Computed values

formula & space group & case & theory & density of electronic states g(E) within roughly 0.4 eV on either side of the Fermi level [states/eV per atom] \\
\hline
PtTi$_3$ & Pm$\bar{3}$n & substitutional silver impurity at the titanium site, 1 of 24 replaced & DFT-HSE06 & 0.725 \\